First-principles data

We ran PBE+D3(BJ) on ZrV2O6H2 (P-3m1, #164) (remark: doubtful) and found that its hole effective mass (harmonic mean over directions) is 2.358 m_e.